DFT results

1. Ca2BiAs (P4/mmm), lead atom occupying a bismuth lattice site, 1 in 8: r2SCAN meta-GGA lattice constant a 3.577 Å, lattice constant c 8.453 Å, mean distance from the doped site to its 12 nearest neighbours 3.532 Å, change in volume per atom -0.174 %
2. Zn7Al (P-6m2), Hg substituting for Zn (site 3 of 3), 1 in 21: HISS density of states within about 0.4 eV of the Fermi level 0.171 states/eV per atom
3. VNi5 (Cmmm): DFT (PBEsol) lowest optical phonon at the zone centre (negative if imaginary) 182.9 cm⁻¹
4. ZnS (Cm): DFT (PBEsol) hole mass (harmonic mean over directions) 0.383 m_e; vs lab value: ZnS (phase not stated): hole mass = 0.58 m_e (300 K, zincblende and wurtzite not distinguished)